Calculated properties

interstitial Rh in amorphous TiO2, charge q = +2, EF − E_VBM = Eg/2, mean of the per-cell minimum-energy sites by r2SCAN+rVV10 on r2SCAN geometries (remark: not checked against measurements; a learned potential made the glass) => insertion energy relative to bulk Rh -0.13 eV, solution energy relative to an isolated Rh atom -5.92 eV
interstitial Hf in amorphous TiB2, relaxed from the largest voids, site-averaged by PBEsol on r2SCAN geometries (remark: not checked against measurements; a learned potential made the glass; the glass settled further at some sites) => insertion energy relative to bulk Hf -1.40 eV
Ni2Si (Pnma), Sn on Ni's site, the lowest of the inequivalent sites, rich limits set by the pure elements or spontaneous vacancies, ignoring other compounds by r2SCAN meta-GGA (remark: not checked against measurements) => solution energy of Sn under Ni-rich conditions, relative to bulk Sn 3.57 eV, solution energy of Sn under Si-rich conditions, relative to bulk Sn 2.78 eV
hexagonal NbN (P-6m2, #187), Rh dopant on a Nb site (Rh_Nb), element-rich limits at μi = μi(pure element) or where a vacancy formation energy reaches zero, other compounds neglected by PBEsol on r2SCAN geometries (remark: not checked against measurements) => solution energy of Rh under Nb-rich conditions, relative to bulk Rh 3.71 eV, solution energy of Rh under N-rich conditions, relative to bulk Rh 1.05 eV
an extra P atom in amorphous Ta50Si20N30, relaxed from the largest voids, mean over sites by r2SCAN meta-GGA (remark: not checked against measurements; a learned potential made the glass; the glass settled further at some sites) => insertion energy relative to bulk P 0.03 eV
RuAl (Pm-3m), Ir on Al's site, rich limits set by the pure elements or spontaneous vacancies, ignoring other compounds by RPBE on r2SCAN geometries (remark: not checked against measurements) => solution energy of Ir under Ru-rich conditions, relative to bulk Ir 0.74 eV, solution energy of Ir under Al-rich conditions, relative to bulk Ir 2.01 eV
orthorhombic MoN (Pnma, #62), K dopant on a Mo site (K_Mo) by RPBE on r2SCAN geometries (remark: not checked against measurements; the perfect host can distort, which makes this less sure) => dissolution energy of K with elemental bulk K and Mo as reference states 4.27 eV
hexagonal Ti3SiC2 (P63/mmc, #194), Au dopant on a Si site (Au_Si) by optB86b-vdW on r2SCAN geometries (remark: not checked against measurements) => dissolution energy of Au with elemental bulk Au and Si as reference states 0.85 eV
cubic RuSi (Pm-3m, #221), Au dopant on a Ru site (Au_Ru), element-rich limits at μi = μi(pure element) or where a vacancy formation energy reaches zero, other compounds neglected by PBEsol on r2SCAN geometries (remark: not checked against measurements; may not be converged with the cell's size) => solution energy of Au under Ru-rich conditions, relative to bulk Au 2.99 eV, solution energy of Au under Si-rich conditions, relative to bulk Au 2.07 eV
interstitial Ge atom in porous organosilicate glass (SiCOH) with two methyls per three Si atoms, charge q = +2, EF − E_VBM = Eg/2, mean of the per-cell minimum-energy sites by DD-PBE0 on r2SCAN geometries (remark: not checked against measurements; the glass is a bond-switching model) => solution energy relative to an isolated Ge atom -0.30 eV
interstitial Sc in amorphous La2O3, charge q = +3, EF − E_VBM = Eg/2, mean of the per-cell minimum-energy sites by HSE06 on r2SCAN geometries (remark: not checked against measurements; a learned potential made the glass; the glass settled further in some cells; this method may prefer other sites) => solution energy relative to an isolated Sc atom -10.61 eV
trigonal W2C (P-31m, #162), Re dopant on a W site (Re_W), element-rich limits at μi = μi(pure element) or where a vacancy formation energy reaches zero, other compounds neglected by r2SCAN meta-GGA (remark: not checked against measurements) => solution energy of Re under W-rich conditions, relative to bulk Re 0.48 eV, solution energy of Re under C-rich conditions, relative to bulk Re 0.44 eV
orthorhombic IrSi (Pnma, #62), Zn dopant on a Si site (Zn_Si), element-rich limits at μi = μi(pure element) or where a vacancy formation energy reaches zero, other compounds neglected by optB86b-vdW on r2SCAN geometries (remark: not checked against measurements) => solution energy of Zn under Ir-rich conditions, relative to bulk Zn 0.30 eV, solution energy of Zn under Si-rich conditions, relative to bulk Zn 1.60 eV
RhAl (Pm-3m), I trapped at a vacancy of Rh, I next to 8 Al and 6 Rh, including the vacancy's formation, I taken from HI with release of H2, removed Rh referred to the pure element by r2SCAN+rVV10 on rescaled r2SCAN geometries (remark: not checked against measurements) => E_sol (no ZPE) 7.95 eV, heat of solution with the ZPE correction calculated in r2SCAN 7.97 eV
an extra Ti atom in amorphous HfAl2O5, charge +1, Fermi level at mid-gap, mean over cells' lowest sites by DD-PBE0 on r2SCAN geometries (remark: not checked against measurements; a learned potential made the glass; charge or spin leaves the guest in some cells; the glass settled further in some cells) => solution energy relative to an isolated Ti atom -4.25 eV
cubic TiC (Fm-3m, #225), Be dopant on a C site (Be_C), element-rich limits at μi = μi(pure element) or where a vacancy formation energy reaches zero, other compounds neglected by PBEsol on r2SCAN geometries (remark: not checked against measurements) => solution energy of Be under Ti-rich conditions, relative to bulk Be 2.04 eV, solution energy of Be under C-rich conditions, relative to bulk Be 2.71 eV
cubic W (Pm-3n, #223), interstitial Pd (Pd_i) by r2SCAN meta-GGA (remark: not checked against measurements) => heat of solution of Pd from bulk palladium 7.61 eV
hexagonal Re (P63/mmc, #194), Hf on a lattice site (Hf_Re) by r2SCAN meta-GGA (remark: not checked against measurements) => heat of solution of Hf from bulk hafnium 0.84 eV
a-As2Se3, one N2 molecule, at the minimum-energy site of one simulation cell, centre 2.84 Å from the closest atom of the guest-free glass, closest contact N···Se = 3.15 Å by PBE0-D3(BJ) on r2SCAN+rVV10 geometries (remark: not checked against measurements; a learned potential made the glass) => E(host + dissolved gas) − E(host) − E(free gas) -0.10 eV
a-GeSe2, one H2 molecule, at the minimum-energy site of one simulation cell, centre 3.45 Å from the closest atom of the guest-free glass, closest contact H···Se = 3.25 Å by r2SCAN on r2SCAN+rVV10 geometries (remark: not checked against measurements; a learned potential made the glass) => E(host + dissolved gas) − E(host) − E(free gas) -0.03 eV
trigonal V2N (P-31m, #162), Re dopant on a vanadium site (Re_V) by optB86b-vdW on r2SCAN geometries (remark: not checked against measurements) => dissolution energy of Re with elemental bulk Re and V as reference states 1.70 eV
interstitial Ba in amorphous Si2N2O, q = 0, ensemble mean over amorphous models, lowest-energy site in each by PBEsol on r2SCAN geometries (remark: not checked against measurements; a learned potential made the glass; the guest binds to a flaw of the glass in some cells) => insertion energy relative to bulk Ba -2.02 eV, solution energy relative to an isolated Ba atom -4.14 eV
tetragonal IrO2 (P42/mnm, #136), Ge dopant on an Ir site (Ge_Ir), element-rich limits at μi = μi(pure element) or where a vacancy formation energy reaches zero, other compounds neglected by optB86b-vdW on r2SCAN geometries (remark: not checked against measurements) => solution energy of Ge under Ir-rich conditions, relative to bulk Ge -2.13 eV, solution energy of Ge under O-rich conditions, relative to bulk Ge -4.97 eV
interstitial Pd in amorphous Ti47N33O20, relaxed from the largest voids, site-averaged by RPBE on r2SCAN geometries (remark: not checked against measurements; a learned potential made the glass) => insertion energy relative to bulk Pd 1.44 eV
interstitial Ru in amorphous La2O3, charge q = +3, EF − E_VBM = Eg/2, mean of the per-cell minimum-energy sites by r2SCAN meta-GGA (remark: not checked against measurements; a learned potential made the glass; the glass settled further in some cells) => insertion energy relative to bulk Ru 0.94 eV
cubic TiN (Fm-3m, #225), Os dopant on a Ti site (Os_Ti) by PBEsol on r2SCAN geometries (remark: not checked against measurements) => dissolution energy of Os with elemental bulk Os and Ti as reference states 5.87 eV
interstitial Ni in amorphous Si2N2O, q = 0, ensemble mean over amorphous models, lowest-energy site in each by r2SCAN+rVV10 on r2SCAN geometries (remark: not checked against measurements; a learned potential made the glass) => insertion energy relative to bulk Ni 1.32 eV, solution energy relative to an isolated Ni atom -3.53 eV
ScAl (Pm-3m), Bi on Sc's site, rich limits set by the pure elements or spontaneous vacancies, ignoring other compounds by optB86b-vdW on r2SCAN geometries (remark: not checked against measurements; may not be converged with the cell's size) => solution energy of Bi under Sc-rich conditions, relative to bulk Bi 2.23 eV, solution energy of Bi under Al-rich conditions, relative to bulk Bi 1.28 eV
cubic AuAl2 (Fm-3m, #225), Ir dopant on an Au site (Ir_Au), element-rich limits at μi = μi(pure element) or where a vacancy formation energy reaches zero, other compounds neglected by optB86b-vdW on r2SCAN geometries (remark: not checked against measurements) => solution energy of Ir under Au-rich conditions, relative to bulk Ir -1.10 eV, solution energy of Ir under Al-rich conditions, relative to bulk Ir -2.42 eV
cubic ZrC (Fm-3m, #225), Cr dopant on a Zr site (Cr_Zr), element-rich limits at μi = μi(pure element) or where a vacancy formation energy reaches zero, other compounds neglected by r2SCAN meta-GGA (remark: not checked against measurements) => solution energy of Cr under Zr-rich conditions, relative to bulk Cr 2.59 eV, solution energy of Cr under C-rich conditions, relative to bulk Cr 1.44 eV
tetragonal TiTaN2 (I41/amd, #141), bound O–vacancy pair, with the vacancy on the Ta site,, O next to 1 Ti and 2 Ta and 3 N, one Ti atom moved from its own site to a site of Ta, including the vacancy's formation, O taken from O2 gas, removed Ta referred to the pure element by r2SCAN+rVV10 on rescaled r2SCAN geometries (remark: not checked against measurements; the real crystal is probably full of vacancies, unlike this ideal one) => E_sol (no ZPE) -0.76 eV, heat of solution with the ZPE correction calculated in r2SCAN -0.69 eV
interstitial Rh in amorphous LaAlO3, charge q = +1, EF − E_VBM = Eg/2, mean of the per-cell minimum-energy sites by r2SCAN meta-GGA (remark: not checked against measurements; a learned potential made the glass) => insertion energy relative to bulk Rh 1.84 eV, solution energy relative to an isolated Rh atom -3.56 eV